DFT results

- ZrGaSc₂BeN₅ in P3m1: r²SCAN E_form -1.6 eV atom⁻¹
- ZnCO3·5H2O in P1: r²SCAN+rVV10 E_form -1.2 eV atom⁻¹
- Ti2VMoB8 in R3m: r²SCAN E_form -0.8 eV atom⁻¹
- beta-W-type InNb₃: r²SCAN E_form -0.1 eV atom⁻¹
- Ga₂ScN₃ in Imm2: r²SCAN E_form -1.1 eV atom⁻¹
- Al₄Ge₃ in Pnnm: r²SCAN E_form 0.0 eV atom⁻¹
- Ti₄Sr₃Si₁₆N₂₈ in P-43m: r²SCAN E_form -1.3 eV atom⁻¹
- SnCr₂Te₅ in P3: r²SCAN+rVV10 E_form -0.3 eV atom⁻¹
- Zr₃Se₅ in P-1, spin polarisation off: r²SCAN+rVV10 E_form -1.6 eV atom⁻¹
- TlFeO₄C in P6₃/m: r²SCAN+U E_form -1.4 eV atom⁻¹
- FeSi₂ in P4/mmm: OFR2 E_form -0.3 eV atom⁻¹; vs measured: formation enthalpy -77.8 kJ/mol (tetragonal)
- Pt₃CTe in P2/m: r²SCAN+rVV10 E_form -0.1 eV atom⁻¹
- Ba2V2Se5 in P-1: r²SCAN E_form -1.5 eV atom⁻¹
- MgSb₂SiTe₆ in P-1, spin polarisation off: r²SCAN+rVV10 E_form -0.3 eV atom⁻¹
- V₅O₆ in R-3: r²SCAN+U E_form -2.3 eV atom⁻¹
- Cu₂GeMoO₆ in P2₁/m: r²SCAN E_form -1.4 eV atom⁻¹
- Mo₂RhTe₄ in P-1: r²SCAN+rVV10 E_form -0.2 eV atom⁻¹
- Zn₃Be₄CuP₅ in Imm2: r²SCAN E_form -0.3 eV atom⁻¹
- AuBO₂ in P2₁/c, spin polarisation off: r²SCAN+rVV10 E_form -1.5 eV atom⁻¹
- Ru₂TiO₆ in Pnnm: r²SCAN+U E_form -1.9 eV atom⁻¹
- Ta₄PdCo₂Se₁₂ in C2/m: r²SCAN+rVV10 E_form -0.8 eV atom⁻¹
- Ta₂SiO₇ in P-1: r²SCAN+rVV10 E_form -3.1 eV atom⁻¹
- TaPtNiTe₂ in Pnma: r²SCAN+rVV10 E_form -0.4 eV atom⁻¹
- MoP in Pnma: r²SCAN E_form -0.6 eV atom⁻¹
- Mn₂W in P6₃/mmc: r²SCAN E_form 0.1 eV atom⁻¹
- TaGaO₂ in Pmma: r²SCAN E_form -2.1 eV atom⁻¹
- AgBS₂ in I-42d: r²SCAN E_form -0.3 eV atom⁻¹
- Ti₃MnSe₆S₂ in C2/m: r²SCAN+rVV10 E_form -1.2 eV atom⁻¹
- Ta₂CN in P6₃/mmc: r²SCAN E_form -0.9 eV atom⁻¹
- ZnSc2O4 in Fd-3m: r²SCAN E_form -3.2 eV atom⁻¹
- Ru₃TiO₆ in P1: r²SCAN+U E_form -1.6 eV atom⁻¹
- Ca₂GaC₂N₅ in P2₁: r²SCAN E_form -0.9 eV atom⁻¹